First-principles data

compound  system  theory  remark  quadrupole coupling C_Q of ¹⁷O [MHz]  field-gradient asymmetry η
a-InGaZnO4  O atom (bonded to 3 Ga; to 3 Ga and 1 Zn without the defect; 1.96 Å from the defect) at an O vacancy (charge +2; the missing O was bonded to 1 In, 1 Ga and 1 Zn; nearest metals Zn at 2.0 Å, Ga at 2.3 Å, In at 2.5 Å, Ga at 3.1 Å and Ga at 3.3 Å)  DFT (r2SCAN)  such values missed their lab check; a learned potential made the glass  3.58  0.26